DFT results

monoclinic ZrO2 (P21/c), Cr on Zr's site, charge -2, spin 2, about C1 symmetry, nucleus: Cr with 4 O at 1.98 to 2.12 Å, part of the defect and with the most spin by HSE06 -> ∫(ρ↑ − ρ↓) dV over the atom's Voronoi cell 3.713 electrons, local s-channel spin population (PAW-sphere projection) 0.054 electrons, site-projected net spin of p character (PAW sphere) 0.026 electrons, Nd↑ − Nd↓ in the atom's PAW sphere 3.572 electrons
free-standing rutile (P42/mnm) TiO2(110) slab with 6 cation layers, 2 × 1 lateral supercell, no passivation, Sr_Ti ×1 and V_O ×1 per 38 Å² cell, dopants in the mid-slab layers by r²SCAN+rVV10 (remark: not checked against measurements) -> site-averaged strontium effective coordination number 8.8, average Sr–ligand distance in the first coordination shell 2.616 angstrom, average Bader charge on the strontium atoms 1.64 e, d_min(Sr–V_O) 0.98 angstrom, average change in the vectors between bonded atoms far from any dopant 0.04 angstrom